First-principles data

We ran PBEsol ΔSCF on r²SCAN geometries on the tantalum–aluminum complex (Ta(Hf)–Al(Hf)) in HZO (HfZrO4) (Pc, monoclinic) (polar orthorhombic phase, Hf and Zr in alternate (001) planes, charge 0, atom: Al with 6 O at 1.89 to 2.14 Å, part of the defect) (remark: such values missed their lab check, which had only other elements) and found that its Al 2p binding energy minus that of aluminum substituting for hafnium in charge state -1 is 0.04 eV.
We ran HSE06 on r²SCAN geometries on an O atom (of a hydroxyl; neighbours In at 2.12 Å (which has 6 O), In at 2.14 Å (6 O); H at 0.978 Å; 0.98 Å from the defect) at interstitial H (charge +1; as a hydroxyl; nearest metals Zn at 2.3 Å, In at 2.5 Å, In at 2.6 Å, In at 2.8 Å and In at 2.9 Å) in a-InZnO (In:Zn = 1:2) (remark: such values missed their lab check; a learned potential made the glass; the sign means little, as η is near 1) and found that its ¹⁷O C_Q is 5.38 MHz and its EFG asymmetry parameter η is 0.84.
When a free-standing 1.05 nm diameter [010] nanowire of dinickel silicide (Ni2Si) (Pnma, orthorhombic) (30 atoms per repeat, as Ni20Si10) is calculated with r2SCAN, the bond deficit of the ideal cut normalised to the bulk bond count (r_cut = 2.78 Å) is 23 % and the undercoordinated atom fraction (as cut, before relaxation) is 67 %.
We ran r2SCAN on the nitrogen–lithium complex (N(Se)–Li(Zn)) in zinc(II) selenide (ZnSe) (charge -1, C3v symmetry, atom: the defect's N, with 3 Zn as neighbours) (remark: the cell may be too small) and found that its on-site force constant along the stiffest axis (all other atoms fixed) is 13.1 eV/Å², its self-force constant along the middle principal axis with the rest of the lattice frozen is 13.1 eV/Å² and its on-site force constant along the softest direction (all other atoms fixed) is 4.73 eV/Å².
We ran r²SCAN on HSE06 geometries on Co on Al's site in alpha-Al2O3 (R-3c) (charge +1, spin 1/2, about C3 symmetry, nucleus: O with 3 Al at 1.88 to 2.01 Å and 1 Co at 1.90 Å, 1.9 Å from the atom with the most spin, mean of 3 alike) and found that its ¹⁷O quadrupole coupling constant is -4.78 MHz and its ∫(ρ↑ − ρ↓) dV over the atom's Voronoi cell is -0.009 electrons.
When the scandium–phosphorus complex (Sc(Si)–P(Si)) in 4H-silicon carbide (4H polytype, charge +1, spin 1/2, on the quasi-cubic site of Si and the quasi-cubic site of Si, about C1 symmetry, nucleus: Si with 4 C at 1.86 to 1.88 Å, 1.86 Å from the atom with the most spin) is calculated with r²SCAN on HSE06 geometries (remark: the isotropic part lacks core polarization), the A_iso(²⁹Si) is 23.8 MHz and the ²⁹Si anisotropic HFCC A_aniso (A∥ = A_iso + 2A_aniso) is -1.16 MHz.
When baddeleyite-type (P21/c) HfO2 with Mg substituting 3.12% of the cations, dopant-compensating vacancies on 1.56% of the O sites and additional uncompensated vacancies on 1.56% of the O sites (stress-free, one quasi-random Hf31MgO62 cell) is calculated with HSE06 on r²SCAN+rVV10 geometries (remark: not checked against measurements), the calculated bandgap (counting any defect levels) is 2.87 eV.
When the yttrium–fluorine complex (Y(La)–F(O)) in hexagonal lanthanum(III) oxide (P-3m1, trigonal) (charge +1, on the O site with 6 La at 2.73 Å, atom: O with 1 Y at 2.20 Å and 3 La at 2.37 to 2.45 Å, 2.2 Å from the defect) is calculated with PBEsol ΔSCF on r²SCAN geometries (remark: such values missed their lab check), the oxygen 1s core-electron binding energy minus its value at the same site in the defect-free lattice is 0.19 eV and the O 1s core-level binding energy shift relative to the average over O sites in the perfect crystal is 0.32 eV.
When zincblende AlN with 2.08% of the anion sites occupied by As (stress-free, Al48N47As cell) is calculated with LDA (remark: not checked against measurements), the energy referenced to the wurtzite polymorph is 42.1 meV per formula unit.
We ran r²SCAN-D4/SMD//B3LYP-D4 on wet-chemical Si-Ge bond oxidation in SiGe (Si(GeH3)2(OH)-GeH3 cluster) by aqueous H2O2 containing HCl (3 further explicit waters, etchant at 1 mol/L, its parts already together, multistep oxidation) (remark: this method missed its lab check; a structure keeps a stray imaginary mode) and found that its Gibbs energy of the second transition state relative to the separated reactants (Si-O forms, Ge-O forms, Si-Ge breaks and O-O breaks, 25 °C) is 77.8 kJ/mol.
We ran transition-state theory on r²SCAN+rVV10 on the etch step (*O)3SiF + HF(g) → (*O)2SiF2 + *OH (HF breaking the Si-O back bond) on α-cristobalite SiO2(101) surface with 4.9 NH2 groups per nm² (1.63 nm² cell) (remark: this method missed its lab check on barriers; the surface is metastable, as it has a lower form) and found that its base-10 logarithm of the reaction rate in s⁻¹ per unoccupied site, starting from the gaseous reactant at 1 Torr and 250 °C is -4.4, its base-10 logarithm of the reaction rate in s⁻¹ per unoccupied site, starting from the gaseous reactant at 1 Torr and 600 °C is -1.6, its log base 10 of the per-second reaction rate constant of the adsorbed species at 25 °C is -10.3, its log base 10 of the per-second reaction rate constant of the adsorbed species at 250 °C is -0.6 and its log base 10 of the per-second reaction rate constant of the adsorbed species at 600 °C is 4.6.
We ran r2SCAN on vacancy-mediated migration of manganese in purple gold (AuAl2) (Fm-3m, cubic) (on Al's site, paired with a vacancy of Al) and found that its Bader charge of Mn in the lowest-energy configuration is 0.85 e, its local magnetic moment on Mn in the most stable configuration is 4.20 Bohr magnetons, its relaxation volume in the lowest-energy state is -0.9 Å³, its shortest Mn–Au interatomic distance in the most stable configuration is 2.66 Å and its shortest Mn–Al interatomic distance in the most stable configuration is 2.99 Å.
We ran TASK on an O vacancy with added H near the interface of Al2O3 on 4H-SiC(0001) (0.8 Å into the amorphous Al2O3 from interface 1, the Si face, (0001), of 4H-SiC against Al2O3) (remark: one site in one model; one charge is only metastable; the passivant doesn't stay bonded at the defect; the same calculation in HSE06 missed its lab check) and found that its +2/+1 CTL referenced to the 4H-SiC VBM is -1.23 eV.
We ran HSE06 ΔSCF on r²SCAN geometries on As on C's site next to Be on C's site in C (Fd-3m) (charge +1, atom: Be with 6 C at 1.64 to 1.95 Å and 1 As at 1.97 Å, part of the defect) (remark: such values missed their lab check, which had only other elements; one k-point can split like atoms by about 0.3 eV) and found that its Be 1s binding energy minus that of beryllium substituting for carbon in charge state -2 is 8.04 eV.
We ran r²SCAN+rVV10 on rescaled r²SCAN geometries on O trapped at a vacancy of Si in vanadium disilicide (VSi2) (P6222, hexagonal) (remark: not checked against measurements) and found that its log₁₀ cv for 50% O trapping at 100 °C (cv in vacancies per host atom) is -28.0, its log₁₀ cv for 50% O trapping at 400 °C (cv in vacancies per host atom) is -15.6 and its log₁₀ cv for 50% O trapping at 800 °C (cv in vacancies per host atom) is -9.8.
We ran r²SCAN+rVV10 on the reaction Ge-Ge + H2O → Ge-OH + H-Ge of one molecule with one Ge-Ge bond in glassy GeSe (mean over 3 typical bonds) (remark: this method missed its lab check on reaction energies; a learned potential made the glass; many such bonds gave no path; at some sites the attacked bond doesn't fully break; at some sites it includes a lasting rearrangement of the glass) and found that its energy change on reaction, starting from the free gas and the gas-free glass (negative when favoured) is 0.82 eV.
When the band of the umbrella of CH3 bonded to N (2 modes per cell) at the reacting site after the step SiMe3(NMe2) → SiMe3* + NMe2* on bare Ge(100), with buckled dimers (p(2×2)) (1.3 nm² cell) is calculated with r²SCAN+rVV10 (remark: the product may have lower forms), the harmonic vibrational frequency of the band's lowest mode is 1417 cm^-1 and the ω_harm (highest mode of the band) is 1442 cm^-1.
We ran PBEsol (partly with r²SCAN force constants) + T-matrix on interstitial O in wurtzite AlN (P63mc) (charge -2) (remark: not checked against measurements; the defect's scattering is probably a little low; a charged defect's resonance can depend on the cell's size) and found that its lowest frequency of resonant phonon scattering, identified from phase shifts, sharp or broad is 4.3 THz.
We ran r2SCAN on an In atom (bonded to 5 O; to 6 O without the defect; 2.46 Å from the defect) at an O vacancy holding one H (charge +1; as H on metal; the missing O was bonded to 4 In; nearest metals In at 2.3 Å, In at 2.4 Å, In at 2.5 Å, In at 2.5 Å and In at 3.0 Å) in non-crystalline In2O3 (remark: such values missed their lab check, which had only other elements; a learned potential made the glass; the sign means little, as η is near 1) and found that its nuclear quadrupole interaction constant C_Q(¹¹⁵In) is -269 MHz and its EFG asymmetry parameter η is 0.90.
When the insertion channel of the gas-phase GeH2 + WBr5 reaction leading to W(GeH2Br)Br4 is calculated with ωB97X-D3(BJ) (remark: the bond is only partly broken in the product), the ΔS of reaction at 1 bar and 298 K is -169.6 J/(mol K) and the zero-point energy difference (products minus reactants) is 15.2 kJ mol⁻¹.
We ran r²SCAN ΔSCF on HSE06 geometries on a Hf atom (bonded to 8 O at 2.06 to 2.54 Å; 2.7 Å from the defect's centre; 3.0 Å into the amorphous HfO2 from the interface) at interstitial H (charge +1; 1.9 Å into the amorphous HfO2 from the interface) in a stack of amorphous HfO2 on an amorphous Al2O3 substrate (remark: atoms' shifts narrowly missed their lab check; one small model of the interface; includes a wider rearrangement of the stack; the frozen core made Hf's shifts 21% too large in test molecules) and found that its ΔBE (Hf 4f, same atom, with defect minus without) is 0.44 eV.
When Be on Zr's site in monoclinic ZrO2 (P21/c) (charge -2, C1 symmetry, atom: the defect's Be, with 3 O and 1 Zr as neighbours) is calculated with r2SCAN, the on-site force constant along the stiffest axis (all other atoms fixed) is 26.4 eV/Å², the self-force constant along the middle principal axis with the rest of the lattice frozen is 16.5 eV/Å² and the on-site force constant along the softest direction (all other atoms fixed) is 8.00 eV/Å².
We ran rev-vdW-DF2//r²SCAN+rVV10 on the reaction SiH3* → SiH2* + H* (decomposition of an adsorbed fragment; the group's H moves to a surface Ga atom that is two bonds from its site, and its Si atom bonds to a surface As atom that is three or more bonds from its site) at two bonded surface atoms (Ga-SiH3 and As-H) on otherwise clean GaAs(110) surface (1.35 nm² cell) (remark: not checked against measurements) and found that its reaction energy ΔE is 0.20 eV and its reaction energy into the product at the optimal site identified is 0.08 eV.
When HF2⁻-mediated Ti–O bond scission in the TiO2 model cluster Ti(OH)3-OTi(OH)3 in water (2 further explicit waters, etchant at 1 mol/L, a path on which the metal first binds the new group) is calculated with r²SCAN-D4/SMD//B3LYP-D4 (remark: this method missed its lab check; includes the metal's uptake of water; the metal may hold too few waters; forms with a further bridge, which can be much lower, were left out), the relative Gibbs energy of the pre-reactive complex (25 °C, separated reactants as zero) is -9.9 kJ mol⁻¹, the Gibbs free energy difference ΔG at 25 °C of transition state 1 (Ti-F formation accompanied by H transfer) with respect to the sum of the isolated reactants is 0.0 kJ mol⁻¹, the ΔG of the first intermediate (bond unbroken, new non-aqua ligand on the metal) vs. separated reactants at 25 °C is -38.0 kJ mol⁻¹, the ΔG of TS2 vs. separated reactants (Ti–F formation, 25 °C) is -9.5 kJ mol⁻¹, the Gibbs free energy of the second intermediate (bond intact, new non-water ligand on the metal) relative to the separated reactants at 25 °C is -49.5 kJ mol⁻¹ and the TS3 free energy vs. free reactants (Ti-O bond rupture, 25 °C) is -9.3 kJ mol⁻¹.
We ran r²SCAN with a full core hole on an O atom (of a hydroxyl; neighbours In at 2.18 Å (which has 6 O), In at 2.19 Å (5 O), In at 2.32 Å (6 O); H at 0.983 Å; 0.98 Å from the defect) at interstitial H (charge +1; as a hydroxyl; nearest metals Zn at 2.3 Å, In at 2.4 Å, In at 2.4 Å, In at 2.6 Å and In at 3.7 Å) in amorphous In-Zn oxide (In:Zn = 5:1) (remark: such values missed their lab check; a learned potential made the glass) and found that its O K-edge XAS onset shift vs. the same atom in the defect-free structure is 2.26 eV and its O K-edge absorption centroid shift relative to the same atom without the defect is 1.27 eV.
We ran optB86b-vdW on a bilayer of GaSe-type Ga2SSe (S-Ga-Ga-Se from the bottom) on PtSe2 in AbC BccB stacking (sites lettered from the bottom, anions in capitals, strained to a common lattice) (remark: not checked against measurements) and found that its electrostatic potential difference (vacuum above minus vacuum below) is 311.7 mV, its rigid-layer shear (C) mode frequency is 13.2 cm^-1 and its ω_LBM (rigid layers) is 26.5 cm^-1.
We ran rev-vdW-DF2 on SiH3 on Cl/Ru(0001) at an Cl precoverage of 6.9 atoms/nm² (1.02 nm² cell) and found that its q_ads (Bader) is 0.36 e, its adsorption-induced work function shift Δφ is -0.11 eV and its highest adsorbate normal-mode frequency (harmonic approximation) is 2165 cm^-1.
When interstitial C in wurtzite ZnO (P63mc) (charge +1, 1 unpaired electron, no free-carrier scattering, 1e20 defects/cm³) is calculated with PBEsol (partly with r²SCAN force constants) + T-matrix and Boltzmann transport (remark: the same calculation in r2SCAN missed its lab check on dopants that give free carriers; the defect's scattering is probably a little low; leaves out scattering by the defect's spin or reorientation; from a small supercell, whose images affect the defect strongly; rough, as an atom is too loosely held to be harmonic), the mean phonon-defect scattering rate at 1.5 THz (force-constant perturbation only) is 7.4 ns⁻¹, the mean phonon-defect scattering rate at 2 THz (force-constant perturbation only) is 52 ns⁻¹, the mean phonon-defect scattering rate at 3 THz (force-constant perturbation only) is 66 ns⁻¹ and the mean phonon-defect scattering rate at 4 THz (force-constant perturbation only) is 58 ns⁻¹.
We ran r2SCAN on an ordered alloy with Nb on 1 of 16 Mo sites in molybdenum (Mo) (Im-3m, cubic) (neutral Mo15Nb cell of symmetry Pm-3m, in tension along [100], other stresses relaxed) and found that its σ_true at 1% tensile strain is 3.92 GPa, its σ_true at 2.5% tensile strain is 9.33 GPa, its σ_true at 5% tensile strain is 17.5 GPa, its σ_true at 7.5% tensile strain is 24.3 GPa, its σ_true at 10% tensile strain is 29.0 GPa and its σ_true at 12.5% tensile strain is 31.0 GPa.
When an In atom (bonded to 5 O; 2.65 Å from the defect) at interstitial H (charge -1; as a hydroxyl; nearest metals Ga at 2.5 Å, In at 2.7 Å, In at 2.8 Å, In at 3.0 Å and Ga at 3.0 Å) in amorphous 2:3:1 indium-gallium-zinc oxide is calculated with HSE06 on r²SCAN geometries (remark: such values missed their lab check, which had only other elements; a learned potential made the glass; it may ionize in a larger cell; metals trap two of the electrons, and in HSE06 such forms are almost never as stable as charge +1; the sign means little, as η is near 1), the nuclear quadrupole interaction constant C_Q(¹¹⁵In) is 207 MHz.
We ran harmonic transition-state theory on r²SCAN+rVV10//rev-vdW-DF2 on the reaction Si2H6* + Br* → SiH3SiH2* + HBr* on Si-terminated tetragonal WSi2(112) precovered with 6.4 Br per nm² (1.24 nm² cell) (remark: the same calculation in rev-vdW-DF2 missed its lab check on clean surfaces' barriers; the surface itself rearranges; the layer rearranges into a higher form than its reference, and a lower one may exist; the layer has a lower arrangement that the search missed) and found that its log10 of the forward rate constant in s⁻¹ at 200 °C, per site at unit coverages is -10.1, its log10 of the forward rate constant in s⁻¹ at 300 °C, per site at unit coverages is -6.2 and its log10 of the forward rate constant in s⁻¹ at 400 °C, per site at unit coverages is -3.4.
When Mg on Hf's site in HfO2 (Pca21) (net spin 1 μB at charge -1 and 0 μB at charge -2) is calculated with HSE06 (remark: one charge is never the lowest (negative U)), the mass-weighted displacement ΔQ between charge states -1 and -2 is 3.06 amu^½ Å and the maximum ionic displacement between the -1 and -2 charge states is 0.16 Å.